Computed values

crystal	system	functional	remark	transition level above valence band of amorphous InGaZn4O7 (+1/0) [eV]
In on Hf's site near the interface of amorphous HfO2 on amorphous InGaZn4O7	0.6 Å into the amorphous HfO2 from interface 2, at a site bonded to 7 O	HISS	one site in one model; a metastable level in HSE06; involves a charge at which the stack's own anions bond to each other; not converged with the cell's size; the same calculation in HSE06 missed its lab check	2.58